First-principles data

crystal; symmetry; theory; result
orthorhombic GeS₂F₁₂; Pnnm, orthorhombic; r²SCAN+rVV10; "calculated density 2.91 g/cm^3; ΔE vs. competing phases -26 meV per atom; cohesive energy of the solid 3.45 eV/atom"
orthorhombic CoFe₅; Cmmm, orthorhombic; r2SCAN; "calculated density 8.13 g/cm^3; ΔE vs. competing phases 5 meV per atom; cohesive energy of the solid 4.76 eV/atom; electronic DOS g(EF) 0.54 per eV per atom"